| formula | space group | system | functional | remark | result |
|---|---|---|---|---|---|
| orthorhombic LiNiAu₆(101) surface | Pmmm | - | r²SCAN | on the first side of (101), next to Au and Ni | barrier to splitting adsorbed H2 in r2SCAN 0.30 eV; energy of H2's fragments side by side in r2SCAN -0.28 eV; transition-state energy for splitting H2 in r2SCAN -0.04 eV |
| hexagonal InAlO₃ | P6₃/mmc | - | HSE | - | calculated least direct gap 4.44 eV; density 5.83 g/cm³; energy above competing phases 36 meV/atom |
| RbCa2Ta3O10 | P21/c | - | r²SCAN | - | calculated band gap 3.27 eV |
| orthorhombic NaBi₂ | Immm | - | GGA-PBEsol | - | volume 30.2 Å³ per atom |
| tetragonal AgIn₃P₂Te₂ | P-4m2 | - | r2SCAN+rVV10 | - | volume 29.2 Å³ per atom |
| monoclinic AlTe (aluminum monotelluride) | C2/m | Sb atom occupying a Te lattice site | the study of a defect (r2SCAN+rVV10, against HSE06's band edges) | - | defect's formation energy in mid-gap, under the growth that favours it 0.70 eV |
| rhombohedral Al₇Sb₃Te₇ | R3 | - | the study of doping limits (r2SCAN+rVV10, against HSE06's band edges) | - | p-type doping limit above the valence-band top 0.88 eV |
| cubic La₄Pt₆O₁₉ | Pn-3 | neutral O vacancy, O-rich | r²SCAN | - | defect formation energy 1.82 eV |